Simulation summary

Calculations on Re2BrCl7 (P21/c, monoclinic) with DFT-HSE06 yield a calculated E_g (direct) of 2.45 eV.
With DFT-HSE06, we obtain for Tl(OH)3 (R-3, rhombohedral) a calculated E_g (direct) of 2.36 eV and a calculated band gap including spin-orbit coupling of 2.16 eV.
Calculations on Fe3Ni3Sb4 (iron nickel antimonide) (Pm, monoclinic) with r²SCAN+rVV10 (remark: the magnetic order is undecided) yield a largest site-resolved magnetic moment of 2.83 Bohr magnetons, a μ_0M of 0.56 T, an unsigned degree of spin polarisation at E_F of 21 % and an energy change from FM to the most stable non-FM ordering of 0.0 meV per magnetic atom.
Calculations on LiCaP (lithium calcium phosphide) (P4/nmm, tetragonal) with LAK yield a total magnetic moment per atom of 0.00 Bohr magnetons per atom.